At the DFT-r2SCAN level, monoclinic N1 Ti1 Zr1 [C2/m, monoclinic] shows a plasma frequency of 2.98 eV, a rms Fermi velocity of 2.73 ×10⁵ m/s, a resistivity times mean free path of 16.5 ×10⁻¹⁶ Ω m², a lowest plasma frequency of 2.39 eV, a highest plasma frequency of 3.40 eV and a resistivity times mean free path along best axis of 12.9 ×10⁻¹⁶ Ω m².
At the DFT-r2SCAN level, monoclinic Mn1 Nb1 Ni4 [C2/m, monoclinic] shows a plasma frequency of 2.82 eV, a rms Fermi velocity of 2.75 ×10⁵ m/s, a resistivity times mean free path of 18.5 ×10⁻¹⁶ Ω m², a lowest plasma frequency of 1.99 eV, a highest plasma frequency of 3.71 eV and a resistivity times mean free path along best axis of 10.1 ×10⁻¹⁶ Ω m².
At the DFT-r2SCAN level, trigonal O6 Sb1 Sr1 Ta1 [P-31c, trigonal] shows a distance to the next valence band of 0.00 eV.
At the DFT-r2SCAN level, AgIn4Sn4 [I-42m] shows a states at the Fermi level of 0.50 per eV per atom.
At the DFT-r2SCAN level, monoclinic RbCmP<sub>4</sub>O<sub>12</sub> [C2/c, monoclinic] shows a net moment of 7 μB per formula unit and a magnetisation of 0.33 T.
At the DFT-r2SCAN level, tetragonal In1 Ni4 Si3 Y2 [P-4m2, tetragonal] shows a resistivity times mean free path along worst axis of 19.6 ×10⁻¹⁶ Ω m².
According to r²SCAN+rVV10, triclinic C<sub>20</sub>H<sub>20</sub>N<sub>6</sub>NiO<sub>10</sub> [P-1, triclinic] has an electron density of states mass of 8.8 m_e, an effective density of conduction states at 300 K of 6.5e+20 per cm³, a distance to the next conduction band of its spin of 0.03 eV, a distance to the conduction bottom of the other spin of 0.00 eV, a hole density of states mass of 9.2 m_e and an effective density of valence states at 300 K of 7e+20 per cm³.
According to DFT-r2SCAN, orthorhombic Hf1 Ni1 Pd1 Pt1 [Pmmm, orthorhombic] has an electrons per atom (filled shells, Hf 5d) of 2.9, a band centre from the Fermi level (filled shells, Hf 5d) of -4.30 eV, an electrons per atom (filled shells, Ni 3d) of 8.9, a band centre from the Fermi level (filled shells, Ni 3d) of -2.31 eV, an electrons per atom (filled shells, Pd 4d) of 9.2 and a band centre from the Fermi level (filled shells, Pd 4d) of -4.51 eV.